Crystal	Case	Functional	Remark	Result
reaction Ti(CH3)2Cp2(g) + 2 SiHCl3(g) + 6 H2(g) → TiSi2(s) + 6 C2H4(g) + 6 HCl(g)	-	r2SCAN+rVV10//rev-vdW-DF2	this method missed its lab check, putting depositions too far uphill	ΔE<sub>rxn</sub> (electronic) 5.99 eV; Gibbs free energy change at 200 °C for gaseous reactants and products each at 1 bar 3.64 eV; Gibbs free energy change at 300 °C for gaseous reactants and products each at 1 bar 3.07 eV; Gibbs free energy change at 400 °C for gaseous reactants and products each at 1 bar 2.51 eV
bare Ir(111)	band of the symmetric Ir-Si stretch of SiH bonded to three Ir (mixed with the bend of IrH bonded to 9 Ir and Si; 2 modes per cell) at the reacting site after the step SiH2Cl* → SiH2* + Cl* (earlier: SiH2Cl2 dissociates at its bond to Cl), 1.0 nm² cell	DFT-PBEsol	not checked against measurements; one H had left the Si atom beforehand, which the equation doesn't show; the product may have lower forms	IR band intensity per simulation cell (electric field along the surface normal) 3.5 km/mol
rutile germanium dioxide	diffusion of interstitial iron, path: the lowest for long-range travel along one line, charge +2	DFT-HSE06	a change of spin could lower the barrier; not checked against measurements	activation barrier for hopping 0.21 eV; activation volume for migration (positive when the barrier increases with pressure) 4.0 Å3
the transition state of the gas-phase protolysis TaH3Cp2 + CH3C(O)OH → TaH3(CH3C(O)O)Cp + CpH	singlet path	ωB97X-D3(BJ)	-	interatomic distance R(H-C) of the incipient bond 1.40 angstrom; MBO of the forming H–C bond 0.47
amorphous InGaO_x (In/Ga = 1/2)	Ga atom (bonded to 6 O at 1.89 to 2.08 Å), defect-free, quenched sample 8	HSE06 on r2SCAN geometries	such values missed their lab check; a learned potential made the glass; the sign means little, as η is near 1	quadrupole interaction constant C_Q of the ⁷¹Ga nucleus -10.2 MHz
TaBr adsorbed on Al-terminated Al<sub>3</sub>Ta(110) precovered with 17.9 Ta per nm²	1.4 nm² cell	r2SCAN+rVV10//rev-vdW-DF2	the same calculation in rev-vdW-DF2 missed its lab check on clean surfaces	energy of formation from Ta(s), HBr(g) and H<sub>2</sub>(g) -2.91 eV; shift in adsorption energy vs. the clean surface (positive if weaker) -2.57 eV
elementary step H<sub>2</sub>O* → OH* + H* on PF<sub>3</sub>-covered Ru(0001) with 2.9 preadsorbed PF<sub>3</sub> per nm²	1.02 nm² cell	rev-vdW-DF2	not checked against measurements	energy of reaction with all species adsorbed separately -0.37 eV
gaseous MoCl4(NEtMe)	name: tetrachloro(ethylmethylamido)molybdenum	G0W0@ωB97X-D3(BJ)//ωB97X-D3(BJ)	not checked against measurements	ionization energy of occupied level 13, counted from the highest, degenerate levels grouped 13.8 eV; ionization energy of occupied level 14, counted from the highest, degenerate levels grouped 14.0 eV; ionization energy of occupied level 15, counted from the highest, degenerate levels grouped 14.4 eV; ionization energy of occupied level 16, counted from the highest, degenerate levels grouped 15.3 eV; ionization energy of occupied level 17, counted from the highest, degenerate levels grouped 15.6 eV; ionization energy of occupied level 18, counted from the highest, degenerate levels grouped 16.5 eV